Simulation summary

According to HSE06, orthorhombic Li<sub>3</sub>BaAgS<sub>3</sub> (lithium barium silver sulfide) (Pmm2) has an atomic volume of 19 A^3/atom.
At the PBEsol level, tetragonal NaIn<sub>2</sub>PS<sub>2</sub> (I-4m2) (compare: mixture) shows a PBEsol equilibrium volume of 26.25 A^3/atom and an energy of formation ΔE<sub>f</sub> (GGA-PBEsol) of -0.623 eV/atom.
According to r2SCAN+rVV10, hexagonal FeO<sub>2</sub>H (iron oxyhydroxide) (P6<sub>3</sub>/mmc) has a formation energy of -1.4 eV/atom. In the lab, FeO2H (goethite, Pnma) shows a formation enthalpy of -558.98 kJ/mol (298 K).
At the r2SCAN level, cubic VMnRu<sub>2</sub> intermetallic (Fm-3m) shows a maximum local moment m<sub>max</sub> of 3.56 μB, a magnetization of 0.88 T, a magnitude of the spin polarization at the Fermi level of 84 % and an energy of the lowest non-ferromagnetic order relative to the ferromagnetic state of 20 meV per magnetic atom.
At the HSE06 level, monoclinic LiCrV<sub>6</sub>O<sub>8</sub> (lithium chromium vanadium oxide) (C2/m) shows an electronic band gap at the HSE06 level of 2.16 eV.
At the r2SCAN level, Be2AlF7 (R-3) shows a net spin moment of 0.0 μ_B/atom.
According to r2SCAN+rVV10, monoclinic Nb<sub>2</sub>I<sub>7</sub> (niobium iodide) (C2) has a formation energy of -0.5 eV/atom.
According to r2SCAN, hexagonal Ni<sub>6</sub>Sn<sub>2</sub>Si (nickel tin silicide) (P-62m) has a bulk modulus B of 156 GPa.